{"formula": "antipolar orthorhombic (Pbca) Hf0.5Zr0.5O2 with Ge on 3.12% of the cation sites and Ce on 3.12% of the cation sites", "case": "stress-free, one quasi-random Hf15Zr15GeCeO64 cell", "xc": "r²SCAN+rVV10", "effective coordination of Ce atoms": 6.7, "average first-shell bond length of Ce [angstrom]": 2.255, "effective coordination of O atoms": 3.4, "average first-shell bond length of O [angstrom]": 2.134}